DFT results

When Na3ScCl6 (space group R3) (on the lattice of Na3LuCl6) is calculated with SCAN (remark: doubtful), the average electron effective mass is 6.79 m_e.
When MgZrO3 (space group Amm2) is calculated with M05-2X, the computed energy gap is 6.23 eV.
We ran PBEsol on Zr3YN4 (space group P6_3/mmc) and found that its lowest Γ-point phonon frequency excluding acoustic modes (imaginary reported as negative) is 67.37 cm-1.
We ran rev-vdW-DF2 on Cd3SeTe2 (space group P-3m1) and found that its density of states within about 0.2 eV of the Fermi energy is 0.423 states/eV per atom, its shear modulus (VRH average) is 22.25 GPa, its isotropic Young's modulus in the Voigt–Reuss–Hill (VRH) scheme is 58.77 GPa, its Poisson's ratio from the Hill-averaged bulk and shear moduli is 0.321, its longitudinal wave speed cL in a polycrystal is 3.463 km/s and its transverse acoustic velocity vT in polycrystalline form is 1.778 km/s.
When Ni15CoFe4 (space group P4/mmm) (at 12 GPa) is calculated with r2SCAN, the density of states within about 0.4 eV of the Fermi energy is 0.708 states/eV per atom, the electron spin polarization in an energy window around EF is -60.64 % and the maximum spin magnetic moment on a single atom is 3.139 μB.
We ran HSE06 on ZnCdS2 (space group Pna2_1) and found that its computed lowest direct bandgap is 2.679 eV.
We ran HSE06+D3 on Kr (space group Fm-3m) and found that its computed lowest direct bandgap is 8.650 eV, its shear modulus (VRH average) is 0.99 GPa, its isotropic Young's modulus in the Voigt–Reuss–Hill (VRH) scheme is 2.53 GPa, its elastic stiffness c11 is 2.62 GPa, its elastic stiffness c12 is 1.49 GPa and its elastic stiffness c44 is 1.46 GPa. Experimentally, Kr (solid, Fm-3m) has a band gap of 11.6 eV (single crystal).
We ran TM on CdBaSb2 (space group P4/nmm) (remark: doubtful: it includes the strain energy of another functional's geometry) and found that its formation energy per atom is -0.65 eV per atom.
When Zn4HgCd3Te8 (space group R3m) is calculated with WC (remark: doubtful: it includes the strain energy of another functional's geometry), the formation energy per atom is -0.25 eV per atom.
When Lu3O4I (space group P4/mmm) is calculated with PBEsol, the formation energy per atom is -3.17 eV per atom.
When C2Cl4N3P (space group Cmcm) (+0.5% biaxial strain in the (001) plane) is calculated with optB86b-vdW, the computed lowest direct bandgap is 3.749 eV.
When FeTl2BiO6 (space group P1) (spins up-up-down) is calculated with HISS, the computed energy gap is 2.09 eV.
When Ir2TiWO8 (space group Cmm2) (+0.5% biaxial strain in the (100) plane) is calculated with PET-OMat-S (machine-learned potential), the strain energy is 0.884 meV per atom and the direction-averaged in-plane stress σip (positive for tension) is 2.485 GPa.
We ran PBEsol on Au2U (space group P6/mmm) (remark: not the ground state) and found that its magnetic moment is 0.72 Bohr magnetons per atom.
We ran TASK on SeO3 (space group P-42_1c) (at 2 GPa) and found that its average electron effective mass is 0.77 m_e.
When GaW3C2 (space group P6_3/mmc) (-1.6% biaxial strain in the (0001) plane) is calculated with TASK, the density of states within about 0.4 eV of the Fermi energy is 0.577 states/eV per atom.